Simulation summary

According to r2SCAN, an O vacancy with added F near the interface of nitrided SiO2 on the polar faces of 4H-SiC (0.9 Å into the amorphous SiO2 from interface 1, the Si face, (0001), of 4H-SiC against nitrided SiO2) (remark: one site in one model; not checked against measurements) has a binding energy (positive if bound) relative to interstitial F 5.3 Å into the amorphous SiO2 (Fermi level at the VBM of 4H-SiC) of 4.70 eV, a binding energy (positive if bound) relative to interstitial F 5.3 Å into the amorphous SiO2 (Fermi level at mid-gap of 4H-SiC) of 2.09 eV and a binding energy (positive if bound) relative to interstitial F 5.3 Å into the amorphous SiO2 (Fermi level at the CBM of 4H-SiC) of 0.49 eV.